Simulation summary

1. Dy2 S2 Te1 [Immm]: derived from a search for surface states (r2SCAN) (remark: may differ on a face or cut of like energy; 4f levels left out) surface-to-bulk band gap ratio (semilocal DFT) 100 %
2. CuRhSnS4 [Imma]: derived from a search for surface states (r2SCAN) (remark: may differ on a face or cut of like energy) surface-to-bulk band gap ratio (semilocal DFT) 0.00 %
3. BaCu2Se2 [Pnma]: derived from a search for surface states (r2SCAN+rVV10) (remark: may differ on a face or cut of like energy) surface-to-bulk band gap ratio (semilocal DFT) 100 %
4. Ge1 P4 Si1 Zn2 [I-4]: derived from a search for surface states (r2SCAN) (remark: may differ on a face or cut of like energy) surface-to-bulk band gap ratio (semilocal DFT) 62 %
5. ordered CdTe0.75S0.25 [Pmm2]: derived from a search for surface states (r2SCAN+rVV10) (remark: may differ on a face or cut of like energy) surface-to-bulk band gap ratio (semilocal DFT) 100 %
6. Ba2 Cd1 Te3 [Pnma]: derived from a search for surface states (r2SCAN+rVV10) (remark: may differ on a face or cut of like energy) surface-to-bulk band gap ratio (semilocal DFT) 95 %
7. Hg3 S2 Te1 [C2]: derived from a search for surface states (r2SCAN+rVV10) surface-to-bulk band gap ratio (semilocal DFT) 100 %
8. Al2 Ge1 Se1 [I-42d]: derived from a search for surface states (r2SCAN) (remark: may differ on a face or cut of like energy) surface-to-bulk band gap ratio (semilocal DFT) 65 %